crystal	case	method	remark	result
α-cristobalite SiO2(101) surface with 4.9 single silanol groups per nm²	band of the O-H stretch of weakly hydrogen-bonded OH bonded to Si (the higher in wavenumber of 2 such; 2 modes per cell) at the reacting site before the step O-H* + Ru(EtCp)(dmpd) → O-Ru(dmpd)* + EtCpH (dmpd = 2,4-dimethylpentadienyl), 1.6 nm² cell	DFT-PBEsol	such values missed their lab check in r2SCAN+rVV10	intensity-weighted band center in the harmonic approximation 3588 cm⁻¹
H-terminated Si(100)-(2×1) (one H per dimer atom)	band of the skeletal bend at Si bonded to C, two O and Si (mixed with the motion of the slab's own bonds; the 3rd highest in wavenumber of 3 such; one mode per cell) at the reacting site after the step Si-H* + SiPh(OMe)3 → Si-SiPh(OMe)2* + MeOH, 1.2 nm² cell	rev-vdW-DF2	the product may have lower forms; less sure, as it couples to atoms that were held	vibrational frequency in the harmonic approximation 297 cm⁻¹
amorphous Si3N4 surface carrying 4.3 × 10¹⁴ NH2/cm² and 4.3 × 10¹⁴ NH/cm²	band of the symmetric N-H stretch of weakly hydrogen-bonded NH2 bonded to Hf and Si (mixed with the symmetric N-H stretch of weakly hydrogen-bonded NH2 bonded to Si; one mode per cell) at the reacting site after the step N-H* + HfCl4 → N-HfCl3* + HCl, 1.2 nm² cell	r2SCAN+rVV10	such values missed their lab check in r2SCAN+rVV10; one small patch, and a learned potential made the glass; the product may have lower forms	vibrational frequency in the harmonic approximation 3452 cm⁻¹; harmonic freq. (deuterated, H → D) 2496 cm⁻¹
amorphous InGaZnO4 with 6.9 OH/nm²	band of the Ga-O stretch of OH bonded to Ga (mixed with the bend of OH bonded to two Zn; the lower in wavenumber of 2 such; 2 modes per cell) at the reacting site before the step O-H* + MoO2Cl2 → O-MoO2Cl* + HCl, 1.2 nm² cell	rev-vdW-DF2	such values missed their lab check in r2SCAN+rVV10; one small patch, and a learned potential made the glass	intensity-weighted band center in the harmonic approximation 630 cm⁻¹
amine-functionalized monoclinic HfO2(001) (3.8 bridging NH2 per nm², 3.8 bridging OH per nm²)	band of the rock of CH3 bonded to Si (the 3rd highest in wavenumber of 3 such; one mode per cell) at the reacting site after the step N-H* + SiMe3(NMe2) → N-SiMe3* + HNMe2, 1.1 nm² cell	rev-vdW-DF2	such values missed their lab check in r2SCAN+rVV10; the product may have lower forms	vibrational frequency in the harmonic approximation 655 cm⁻¹